A (010) film of Al2 Ga1 Hf3 Ni1 Pd2 (film thickness ca. 12 Å, Miller–Bravais indices {10-10} in the hexagonal parent, Au substitution at the outermost Pd positions) was studied in PBEsol, where its work function Φ equals 4.25 eV.